First-principles data

Task: estimate the G0W0@r²SCAN result for AuRhBa2 (P63/mmc, #194) (start: r²SCAN).
Answer: inelastic lifetime τ of 2 eV electrons in the G0W0 approximation 3.06 fs, hot-electron inelastic mean free path at 2 eV calculated with G0W0 0.9 nm, quasihole lifetime at 2 eV from one-shot GW 2.4 fs, hot-hole inelastic mean free path λh at 2 eV from one-shot GW 0.3 nm and hot-electron inelastic mean free path at 5 eV calculated with G0W0 0.4 nm

Q: What does r²SCAN give for Al2CS (P-3m1)?
A: The shear elastic modulus is 28 GPa and the tensile modulus is 69 GPa.

Q: What does HSE06 give for RbSb (P212121, #19)?
A: The calculated electronic band gap is 1.09 eV.
As measured, it has a band gap of 0.88 eV.

Task: estimate the anisotropic Eliashberg theory in r²SCAN result for Sc3GeSe2 (Immm, #71).
Answer: superconducting transition temperature from anisotropic Eliashberg theory in r2SCAN, including any correction for spin-orbit coupling 0.0 K

Task: estimate the PBEsol result for Fe3U2Si (P63/mmc, #194).
Answer: magnetic moment per atom 0.00 μ_B/atom

Q: What does r²SCAN give for the (130) surface of BiMg2O2(PO4) (Cmcm)?
A: The surface energy is 0.86 J/m^2.

Q: What does r²SCAN give for NaP2 (C2/m)?
A: The calculated electronic band gap is 1.03 eV.

Task: estimate the r²SCAN+rVV10 result for Li2SnGeS4 (I-42m).
Answer: ρ_calc 3.45 g/cm³, signed distance to the hull of all other phases (positive above) 30 meV per atom and cohesive energy 3.76 eV/atom

Q: What does r²SCAN give for Cu3La4Sb8 (I-42m, #121)?
A: The ωp,min over all directions is 1.45 eV, the largest principal value of the plasma frequency tensor is 5.38 eV, the plasma frequency along the a axis is 5.38 eV, the unscreened plasma frequency along b is 5.38 eV, the plasma energy along the c direction is 1.45 eV and the RMS Fermi velocity vF,rms is 7.79 10⁵ m/s.

Q: What does r²SCAN give for In2ZnCu2S5 (Cm, #8)?
A: The hydrostatic piezoelectric coefficient dh is 0.2 pC/N, the max. piezoelectric shear coefficient d_shear is 7.1 pC/N and the highest piezoelectric coupling k² for thickness-shear vibration is 1.9 %.

Q: What does r²SCAN give for Sb8Te9 (R-3m, #166)?
A: The ρ_calc is 6.13 g/cm³, the signed distance to the hull of all other phases (positive above) is -2 meV per atom and the cohesive energy is 2.51 eV/atom.

Task: estimate the ensemble Monte Carlo (on r²SCAN's valleys corrected by HSE06) result for AlGaP2 (P-4m2, #115).
Answer: v_drift (electrons, F = 100 kV/cm) 1.27 10⁷ cm/s

Task: estimate the r²SCAN, with independent particles result for Cr3Se8 (R-3, #148).
Answer: k_film(193 nm) 1.45 and film RI at 193 nm 1.40

Task: estimate the r²SCAN+rVV10 result for Cd4Se3S (Pmm2, #25).
Answer: formation energy -0.74 eV/atom

Task: estimate the r²SCAN+U result for Cu3BaO4 (Cmmm, #65) (remark: without scattering by spins).
Answer: BTE-calculated LTC along the a axis at room temperature using r2SCAN+U 7.08 W m-1 K-1, b-axis κL at room temperature from the phonon BTE with r2SCAN+U 6.74 W m-1 K-1, lattice thermal conductivity along the c axis at room temperature (BTE, r2SCAN+U) 2.83 W m-1 K-1, r2SCAN+U Boltzmann-transport lattice thermal conductivity κl along the highest-κ direction at room temperature 7.08 W m-1 K-1 and average lattice thermal conductivity of the isotopically pure crystal at room temperature (BTE, r2SCAN+U) 5.58 W m-1 K-1

Q: What does r²SCAN give for the (1 1 0) face of TiMg4N4 (Cmcm, #63)?
A: The surface energy is 1.36 J/m^2.

Q: What does r²SCAN give for AlGdCaO4 (Aem2, #39)?
A: The magnetic moment per atom is 0.00 μ_B/atom.

Q: What does HSE06 with spin-orbit coupling give for ScSe3 (Cmcm, #63)?
A: The Eg (HSE06+SOC) is 0.00 eV and the topological energy gap from the HSE06 hybrid functional is 0.00 eV.

Task: estimate the r²SCAN result for the (1 1 1) face of Pd6MnTa (P4/mmm, #123).
Answer: surface energy 1.89 J/m^2

Q: What does an optimally tuned hybrid (PBE-based, with a spin-orbit correction) give for monoclinic NbYO4?
A: The calculated difference between the minimum direct gap and the fundamental gap with the optimally tuned hybrid functional is 0.13 eV.

Q: What does PBEsol, on the structure from r²SCAN, of the electrons alone, at long wavelengths give for Hf2La2O7 pyrochlore?
A: The refractive index calculated with the PBEsol functional is 2.166 and the PBEsol birefringence is 0.000.

Q: What does perturbation theory (r²SCAN) give for SiSe (Pnma, #62)?
A: The high-frequency dielectric constant ε∞ used in the AMSET calculation is 15.0.

Q: What does Boltzmann equation in r²SCAN+U give for TcNiBi2O6 (C2/c, #15) (remark: without scattering by spins)?
A: The ratio of κph along the most conductive direction to that along the least conductive (300 K, Boltzmann equation, r²SCAN+U) is 1.21, the minimum over directions of the lattice thermal conductivity κl at room temperature from Boltzmann transport using r2SCAN with a Hubbard U correction is 2.00 W m-1 K-1 and the isotropically averaged lattice contribution to the thermal conductivity at room temperature (DFT+U, r2SCAN functional) is 2.25 W m-1 K-1.

Q: What does PBEsol, harmonic give for IrRb2N2 (P-3m1, #164)?
A: The lowest Γ-point optical phonon frequency (PBEsol, negative if imaginary) is 37 cm⁻¹, the GGA-PBEsol frequency of the top Gamma-point phonon excluding the LO shift is 1689 cm⁻¹, the lowest phonon frequency at cell-doubling q-points (PBEsol, negative if imaginary) is -15 cm⁻¹, the PBEsol minimum phonon frequency ω_min (negative if imaginary, otherwise set to 0) is -15 cm⁻¹ and the maximum phonon frequency (PBEsol) is 1694 cm⁻¹.

Task: estimate the r²SCAN result for Cr3SiB4 (Pmmm, #47).
Answer: plasma frequency anisotropy ωp,mid/ωp,max along the principal axes 0.76, solar absorptance of a flat surface 45 %, luminous transmittance in daylight (10 nm film) 18 %, plasmonic figure of merit −ε′/ε″ at 633 nm 0.00, R(633 nm) 54 % and difference in reflectivity between polarization directions at a wavelength of 633 nm 5 points

Task: estimate the r²SCAN result for IrTiHf (Imma, #74).
Answer: formation energy -0.84 eV/atom

Q: What does r²SCAN give for ZrHfCa4O8 (Pbam, #55)?
A: The ρ_calc is 5.03 g/cm³, the signed distance to the hull of all other phases (positive above) is 1 meV per atom and the cohesive energy is 6.59 eV/atom.

Task: estimate the the Boltzmann equation for a metal (r²SCAN, scaled by Ziman's formula, with PBEsol's spin-orbit correction) result for tetradymite-type Hf2PTe2 (R-3m, #166).
Answer: electrical resistivity due to phonon scattering at 77 K in the Ziman approximation, using r2SCAN with any correction for spin-orbit interaction 8.87 μΩ cm

Task: estimate the r²SCAN result for Al3GaFe4 (I4/mmm, #139).
Answer: ρ_calc 6.08 g/cm³, signed distance to the hull of all other phases (positive above) 68 meV per atom, cohesive energy 4.19 eV/atom and Fermi-level density of states 0.45 per eV per atom

Task: estimate the r²SCAN result for Al10Ru2Th (Cmcm, #63).
Answer: volume 16.4 A^3/atom

Q: What does r²SCAN with independent particles and HSE06's gap, at long wavelengths give for Ti3GeO8 (C222) (gap: HSE06, wavelength: 589, thickness: 500)?
A: The static refractive index in the independent-particle approximation is 2.199 and the static birefringence Δn (IPA) is 0.012.

Q: What does phonons alone in PBEsol, with the spins held in order, at 300 K give for Fe5B2 (Cmmm, #65)?
A: The mean free path of conduction electrons at room temperature limited by lattice vibrations alone is 8.3 nm and the electron-phonon resistivity ρe-ph at room temperature is 16.92 μΩ cm.